DFT results

## amorphous SiO2 surface carrying 4.1 × 10¹⁴ OH/cm², loss peak (mostly the bend of OH bonded to Hf and Si) in the infrared difference spectrum (after less before, reacting groups only, field normal to the surface, 20 cm-1 line width) of the step O-H* + O-Hf(OH)3* → (O)2Hf(OH)2* + H2O (earlier: HfCl4 binds at O-H and loses Cl as HCl, then H2O replaces the grafted group's Cl with OH, releasing HCl (three times)), 1.5 nm² cell
r²SCAN+rVV10 results
remark: such values missed their lab check in r2SCAN+rVV10; one small patch, and a learned potential made the glass; the product may have lower forms
harmonic vibrational frequency: 1174 1/cm